PBEsol run on CaPdPtGe2 [Cmme, No. 67], In_Ge (5-fold site), on 1 of 12 sublattice sites finished: ΔE_sub = 0.5 eV
PET-OMAD-S (machine-learned potential) run on RuP3 [P-1, No. 2], Te_P (site 4 of 6), on 1 of 36 sublattice sites finished: ΔE_sub = 2.3 eV